Calculated properties

According to PET-OMAD-S (machine-learned potential), Ga6Al4AsN3P6 [C2, no. 5] has a Voigt–Reuss–Hill shear modulus of 53.20 GPa, a polycrystalline Young's modulus (Hill) of 135.6 GPa, a highest Γ-point phonon frequency of the simulation cell of 578.7 cm⁻¹, a Ga3Al2N2P3–Ga3Al2As2P3 mixing energy (I-4m2 endmembers as reference) of 5.166 meV/atom, a Poisson's ratio (Voigt–Reuss–Hill average) of 0.274 and a H_V (empirical estimate) of 8.034 GPa.
According to PBEsol, ordered MgSe0.125Te0.875 [Pmm2, no. 25] has a Voigt–Reuss–Hill shear modulus of 11.99 GPa, a polycrystalline Young's modulus (Hill) of 32.49 GPa, a Poisson's ratio (Voigt–Reuss–Hill average) of 0.355, a v_L (polycrystal) of 3.775 km s⁻¹, a transverse wave speed c_T in a polycrystalline solid of 1.791 km s⁻¹ and a θ_D from elastic constants of 188.2 K.
According to MACE-MPA-0 (machine-learned potential), La4FeCo3Sn4N4 [I-42m, no. 121] has a Voigt–Reuss–Hill shear modulus of 19.49 GPa, a polycrystalline Young's modulus (Hill) of 54.74 GPa, a highest Γ-point phonon frequency of the simulation cell of 418.9 cm⁻¹, a LaCoSnN–LaFeSnN mixing energy (P4/nmm endmembers as reference) of 12.01 meV/atom, a Poisson's ratio (Voigt–Reuss–Hill average) of 0.405 and a v_L (polycrystal) of 4.000 km s⁻¹.
According to PBEsol, thortveitite-type In2Si2O7 has a Voigt–Reuss–Hill shear modulus of 63.27 GPa, a polycrystalline Young's modulus (Hill) of 167.9 GPa, a Poisson's ratio (Voigt–Reuss–Hill average) of 0.327, a v_L (polycrystal) of 7.027 km s⁻¹, a transverse wave speed c_T in a polycrystalline solid of 3.564 km s⁻¹ and a θ_D from elastic constants of 518.7 K.
At the PET-OMat-S+D3(BJ) (machine-learned potential) level, ordered Sc0.25Ga0.25Al0.5N [Pm, no. 6] shows a Voigt–Reuss–Hill shear modulus of 83.15 GPa, a polycrystalline Young's modulus (Hill) of 215.2 GPa, a Poisson's ratio (Voigt–Reuss–Hill average) of 0.294, a v_L (polycrystal) of 8.416 km s⁻¹, a transverse wave speed c_T in a polycrystalline solid of 4.545 km s⁻¹ and a θ_D from elastic constants of 667.5 K.
According to PET-OMAD-S (machine-learned potential), Zr3Nb2MoN6 [P-6m2] has a Voigt–Reuss–Hill shear modulus of 131.1 GPa, a polycrystalline Young's modulus (Hill) of 337.8 GPa, a C11 of 445.1 GPa, a C12 of 172.1 GPa, a C13 of 179.4 GPa and a C33 of 440.7 GPa.
At the PET-OMat-S (machine-learned potential) level, Nb6C5N [P-31m, no. 162] shows a Voigt–Reuss–Hill shear modulus of 135.0 GPa, a polycrystalline Young's modulus (Hill) of 349.6 GPa, a C11 of 500.1 GPa, a C12 of 160.9 GPa, a C13 of 179.2 GPa and a C33 of 522.0 GPa.
At the r2SCAN level, ordered BeSn0.5Si0.5Sb2 [I-4, no. 82] shows a Voigt–Reuss–Hill shear modulus of 38.37 GPa, a polycrystalline Young's modulus (Hill) of 93.91 GPa, a C11 of 95.07 GPa, a C12 of 38.97 GPa, a C13 of 36.99 GPa and a C33 of 94.06 GPa.
According to PET-OMAD-S (machine-learned potential), ordered BaMgAgAl0.25Ga0.75 [R3m, no. 160] has a Voigt–Reuss–Hill shear modulus of 14.15 GPa, a polycrystalline Young's modulus (Hill) of 37.13 GPa, a C11 of 73.46 GPa, a C12 of 28.62 GPa, a C13 of 15.25 GPa and a C33 of 44.46 GPa.
According to PET-OMAD-S (machine-learned potential), Mg4Pd5Au4 [C2/m, no. 12] has a Voigt–Reuss–Hill shear modulus of 44.14 GPa, a polycrystalline Young's modulus (Hill) of 118.6 GPa and a Poisson's ratio (Voigt–Reuss–Hill average) of 0.343.
According to MACE-MPA-0 (machine-learned potential), Co6NiAgCu4 [Cm] has a Voigt–Reuss–Hill shear modulus of 69.26 GPa, a polycrystalline Young's modulus (Hill) of 180.2 GPa, a highest Γ-point phonon frequency of the simulation cell of 259.2 cm⁻¹, a Co3AgCu2–Co3NiCu2 mixing energy (Amm2 endmembers as reference) of 7.335 meV/atom, a Poisson's ratio (Voigt–Reuss–Hill average) of 0.301 and a v_L (polycrystal) of 5.200 km s⁻¹.
According to SevenNet-l3i5 (machine-learned potential), CoAg3Cu4 [R3m, no. 160] has a Voigt–Reuss–Hill shear modulus of 35.85 GPa, a polycrystalline Young's modulus (Hill) of 98.55 GPa, a C11 of 206.2 GPa, a C12 of 120.1 GPa, a C13 of 83.96 GPa and a C33 of 194.3 GPa.
At the EAM (force field) level, Fe2CoPdNi2 [C2/m] shows a Voigt–Reuss–Hill shear modulus of 37.47 GPa, a polycrystalline Young's modulus (Hill) of 103.9 GPa, a Poisson's ratio (Voigt–Reuss–Hill average) of 0.386, a v_L (polycrystal) of 4.699 km s⁻¹, a transverse wave speed c_T in a polycrystalline solid of 2.025 km s⁻¹ and a θ_D from elastic constants of 297.9 K.
At the PET-OMAD-S (machine-learned potential) level, Ca3Hg2As3P [Cm, no. 8] shows a Voigt–Reuss–Hill shear modulus of 28.73 GPa, a polycrystalline Young's modulus (Hill) of 72.62 GPa, a highest Γ-point phonon frequency of the simulation cell of 226.1 cm⁻¹, a Ca3Hg2As4–Ca3Hg2P4 mixing energy (C2/m endmembers as reference) of 8.439 meV/atom, a Poisson's ratio (Voigt–Reuss–Hill average) of 0.264 and a v_L (polycrystal) of 3.761 km s⁻¹.
At the PET-OMat-S (machine-learned potential) level, GaAlTe3 [Cc] shows a Voigt–Reuss–Hill shear modulus of 15.63 GPa, a polycrystalline Young's modulus (Hill) of 38.00 GPa, a Poisson's ratio (Voigt–Reuss–Hill average) of 0.216, a v_L (polycrystal) of 2.994 km s⁻¹, a transverse wave speed c_T in a polycrystalline solid of 1.803 km s⁻¹ and a θ_D from elastic constants of 184.8 K.
According to SevenNet-l3i5 (machine-learned potential), YScAgCu [F-43m, no. 216] has a Voigt–Reuss–Hill shear modulus of 21.16 GPa, a polycrystalline Young's modulus (Hill) of 57.68 GPa, a C11 of 95.65 GPa, a C12 of 57.57 GPa, a C44 of 22.70 GPa and a Poisson's ratio (Voigt–Reuss–Hill average) of 0.363.